crystal & system & functional & remark & result \\
\hline
dried a-SiO$_2$ with strained, exposed Si atoms and 1.4 free OH groups per nm² & surface Si atom (bonded to 3 O, and to F of the adsorbate; 1.5 Å below the adsorbate-free surface's top heavy atom) beside reacted WF6 (split into F5W (on O) and F (on Si)), adsorption density 0.69 nm⁻² & r2SCAN ΔSCF on r2SCAN+rVV10 geometries & its lab check passed, but had no case like this; one small patch, and a learned potential made the glass; the surface is metastable, as it has a lower form; other products may be lower & Si 2p3/2 binding energy (referenced to the vacuum level of the adsorbate-free surface, calibrated to one measured line) 109.29 eV; Si 2p3/2 binding energy shift relative to the substrate peak 0.48 eV; initial-state term of ΔE$_B$(Si 2p3/2) relative to the substrate line 0.19 eV; Si 2p3/2 final-state shift vs. the substrate line 0.29 eV \\
bare Si(100), with buckled dimers (p(2×2)) & surface Si atom (bonded to 3 Si, and to Cl of the adsorbate; 0.3 Å below the adsorbate-free surface's top heavy atom) beside reacted ClF3 (split into Cl (on Si) and 3 × F (on Si)), coverage 0.85 per nm² & PBEsol ΔSCF on r2SCAN+rVV10 geometries & other products may be lower & Si 2p3/2 binding energy (referenced to the vacuum level of the adsorbate-free surface, calibrated to one measured line) 105.09 eV; Si 2p3/2 binding energy shift relative to the substrate peak 0.75 eV \\
bare β-Si3N4(0001) & surface Si atom (bonded to 3 N, and to C of the adsorbate; 0.3 Å below the adsorbate-free surface's top heavy atom; one of 2 alike) beside intact adsorbed pyridine, coverage 0.67 per nm² & PBEsol ΔSCF on r2SCAN+rVV10 geometries & its lab check passed, but had no case like this; the surface is metastable, as it has a lower form & Si 2p3/2 binding energy (referenced to the vacuum level of the adsorbate-free surface, calibrated to one measured line) 106.78 eV; Si 2p3/2 binding energy shift relative to the substrate peak 0.06 eV \\
bare NiSi(010), in the setting Pnma, whose b is the shortest axis & surface Si atom (bonded to 4 Ni and Si, and to C of the adsorbate; 0.2 Å above the adsorbate-free surface's top heavy atom; one of 2 alike) beside intact adsorbed C2H2, coverage 0.89 per nm² & RPBE ΔSCF on r2SCAN+rVV10 geometries & its lab check passed, but had no case like this; the thin slab distorts; the surface is metastable, as it has a lower form & silicon 2p3/2 electron binding energy below the Fermi level after calibration against a single experimental peak 99.30 eV; Si 2p3/2 binding energy shift relative to the substrate peak -0.38 eV \\
buckled-dimer Si$_{0.5}$Ge$_{0.5}$(100)p(2×2) surface without adsorbates & surface Si atom (bonded to Si and 2 Ge, and to I of the adsorbate; 0.6 Å below the adsorbate-free surface's top heavy atom) beside reacted SiH2I2 (split into H2ISi (on Ge and Si) and I (on Si)), adsorption density 0.82 nm⁻² & PBEsol ΔSCF on r2SCAN+rVV10 geometries & its lab check passed, but had no case like this; one random arrangement of the alloy; other products may be lower & Si 2p3/2 binding energy (referenced to the vacuum level of the adsorbate-free surface, calibrated to one measured line) 104.80 eV; Si 2p3/2 binding energy shift relative to the substrate peak 0.50 eV \\
(111)-oriented CoSi$_2$ with a bare surface ending in the atomic planes Si, Co, Si & surface Si atom (bonded to 3 Co and 2 Si, and to Co of the adsorbate; level with the adsorbate-free surface's top heavy atom) beside reacted Co2(CO)8 (split into 2 × C4CoO4 (on Co and Si)), adsorption density 0.91 nm⁻² & RPBE ΔSCF on r2SCAN+rVV10 geometries & its lab check passed, but had no case like this; other products may be lower & silicon 2p3/2 electron binding energy below the Fermi level after calibration against a single experimental peak 99.18 eV; Si 2p3/2 binding energy shift relative to the substrate peak -0.32 eV \\
clean C54-TiSi$_2$(001) & surface Si atom (bonded to 2 Si and 4 Ti, and to C of the adsorbate; level with the adsorbate-free surface's top heavy atom) beside intact adsorbed HCOOH, adsorption density 0.64 nm⁻² & r2SCAN ΔSCF on r2SCAN+rVV10 geometries & its lab check passed, but had no case like this; the thin slab distorts; the surface is metastable, as it has a lower form & silicon 2p3/2 electron binding energy below the Fermi level after calibration against a single experimental peak 99.29 eV; Si 2p3/2 binding energy shift relative to the substrate peak 0.32 eV; initial-state term of ΔE$_B$(Si 2p3/2) relative to the substrate line 0.26 eV; Si 2p3/2 final-state shift vs. the substrate line 0.06 eV \\